Calculated properties

TiZrCu (I4mm, #107)
functional: WC
remark: doubtful: it includes the strain energy of another functional's geometry
E_f: -0.1 eV atom⁻¹

FeCo6Pt (P4/mmm, #123)
functional: EAM (force field)
elastic stiffness coefficient c44: 99.20 GPa
ν_H: 0.369
isotropic aggregate V_P: 4.714 km/s
transverse acoustic velocity v_T in polycrystalline form: 2.148 km/s
Debye characteristic temperature from elastic data: 319.4 K

ordered In0.375Ga0.625Te0.125Se0.875 (Cm, #8)
functional: PBE+D4
remark: doubtful: it includes the strain energy of another functional's geometry
E_f: -0.5 eV atom⁻¹

IrCoGe2 (P21)
functional: MACE-MPA-0 (machine-learned potential)
Voigt–Reuss–Hill shear modulus: 53.91 GPa
isotropic Young's modulus in the Voigt–Reuss–Hill (VRH) scheme: 141.1 GPa

cubic SrTiO3 (Pm-3m, #221), -1.2% uniaxial strain along [111]
functional: revPBE
calculated E_gap: 1.9 eV
experiment: unstrained SrTiO3 (Pm-3m): band gap = 3.2 eV (298 K)

CoNiCuSn (P21/m, #11)
functional: DFT (PBE)
length of lattice vector a: 4.713 Å
b-axis length: 4.276 Å
c lattice constant: 5.350 Å
mass per unit volume: 9.239 g/cm3
average nearest-neighbor distance: 2.570 Å
β angle of the conventional unit cell: 91.25 deg

Pt2IrNiSi4 (Pm)
functional: MACE-MPA-0 (machine-learned potential)
lowest zone-centre optic mode frequency (negative when imaginary): 64.82 1/cm

wurtzite AlN (P63mc, #186)
functional: AM05
hole conductivity effective mass (directional harmonic mean): 0.661 mₑ
Voigt–Reuss–Hill shear modulus: 119.7 GPa
isotropic Young's modulus in the Voigt–Reuss–Hill (VRH) scheme: 299.8 GPa
elastic stiffness coefficient c11: 380.6 GPa
elastic stiffness coefficient c12: 137.3 GPa
experiment: shear modulus = 137 GPa (ceramic, 298 K), Young's modulus = 350 GPa (hexagonal, ceramic, approximate), C11 = 410.5 GPa (single crystal, ultrasonic pulse-echo), C12 = 149 GPa (wurtzite, 298 K)